PET-MAD-S 1.6 (machine-learned potential) predicts that In5GaAs4Sb2 (space group Pmm2) has a formation energy of -0.31 eV per atom.